a C dangling bond (backed by three C, a C on a Si site of the top layer) with B in place of the C near the interface of SiO2 on the polar faces of 4H-SiC (model 4) (1.1 Å into the 4H-SiC from interface 1, the Si face, (0001), of 4H-SiC against SiO2) was studied in HISS (remark: one site in one model; not checked against measurements), where its passivation reaction energy (negative if exothermic) exchanging atoms with α-rhombohedral B and graphite (Fermi level at mid-gap of 4H-SiC) equals -3.05 eV.